1. TaCsS4 in Cmcm: r2SCAN+rVV10 energy of formation -1.0 eV per atom
2. NdIn2Bi in P4/mmm: r2SCAN+rVV10 energy given off on taking up N2 1.92 eV per molecule